Computed values

PBEsol gives the Cd₃PbSe₂Te₂(010) surface [No. 38] (5.0 Å film) an electron affinity (EA) of 4.24 eV.
BLYP+D3(BJ) gives the Ag₂O₄Se(001) surface [No. 70] (15.7 Å film) an electron affinity (EA) of 5.14 eV.
r2SCAN+rVV10 gives the AlB₅N₆(100) surface [No. 5] (4.0 Å film) an electron affinity (EA) of 6.04 eV.
r2SCAN+D3(BJ) predicts that P incorporated on the Se sublattice in a sheet of HfPtS₃Se (25% P) (remark: doubtful) has an electron affinity (EA) of 5.46 eV.
LDA predicts that the FH₂K₃(100) surface [No. 71] (9.7 Å film) has an electron affinity (EA) of 0.47 eV.
r²SCAN gives a (010)-oriented film of CdHgMgS₃ (about 8 Å thick ({100} on the underlying tetragonal axes), with Se for the outermost S) an electron affinity (EA) of 4.20 eV.
PBEsol gives the O₄TiW(100) surface [No. 18] (9.3 Å film) an electron affinity (EA) of 5.09 eV.
vdW-DF3-opt1 gives an isolated sheet of HfPt₂S₆ [No. 148] (2 layers) an electron affinity (EA) of 4.90 eV.